First-principles data

Crystal; Space group; Case; Functional; Remark; Result
majindeite (Mg2Mo3O8); -; Ge incorporated on the O sublattice (next to 2 Mg and 2 Mo), 1 of 16 replaced; DFT (LDA); doubtful: the cell's symmetry or starting geometry may have kept it from a lower structure; average DOS within approximately ±0.4 eV of the Fermi level 0.264 states/eV per atom
WV3SeTe7; R3m; -; DFT-r2SCAN; -; "average DOS within approximately ±0.4 eV of the Fermi level 0.269 states/eV per atom; spin polarisation in the vicinity of the Fermi level 33.75 %; highest spin moment of any atom 1.264 μB"
PtAgF6; P-31c; -; r²SCAN+SOC; -; average DOS within approximately ±0.4 eV of the Fermi level 0.688 states/eV per atom
V5MoFe2; I4/mmm; Cr incorporated on the Mo sublattice, 1 of 4 replaced; DFT-r2SCAN; -; average DOS within approximately ±0.4 eV of the Fermi level 0.653 states/eV per atom
ScHfSb; P4/nmm; W incorporated on the Sc sublattice, 1 of 8 replaced; DFT-PBEsol; -; average DOS within approximately ±0.4 eV of the Fermi level 0.781 states/eV per atom
Mg2Si; P-62m; As substituting for Si (site 2 of 2), 1 in 18; v2-sregTM; -; average DOS within approximately ±0.4 eV of the Fermi level 0.212 states/eV per atom
V2W7; P-3m1; Mo incorporated on the W sublattice (next to 1 V and 7 W), 1 of 28 replaced; DFT-r2SCAN; -; average DOS within approximately ±0.4 eV of the Fermi level 0.414 states/eV per atom
Nb2WMoS8; Pm; Ta substituting for Nb (site 1 of 2), 1 in 4; GFN1-xTB (tight binding); -; average DOS within approximately ±0.4 eV of the Fermi level 0.606 states/eV per atom
MgIr2O6; P42/mnm; neutral Mg vacancy, 36-atom cell; vdW-DF-cx; -; average DOS within approximately ±0.4 eV of the Fermi level 0.513 states/eV per atom
LiZnSc4Ni2; P4/mmm; -; DFT-r2SCAN; -; "average DOS within approximately ±0.4 eV of the Fermi level 0.685 states/eV per atom; E_mix (ref. LiSc2Ni and ZnSc2Ni, both P4/mmm) -14.22 meV atom⁻¹"
BaIr4Ge6; I-42m; neutral Ge monovacancy (site 2 of 2), 33-atom supercell; r²SCAN+SOC; -; average DOS within approximately ±0.4 eV of the Fermi level 0.264 states/eV per atom
WMoRhAl5; P4/mmm; -; r²SCAN+SOC; -; average DOS within approximately ±0.4 eV of the Fermi level 0.590 states/eV per atom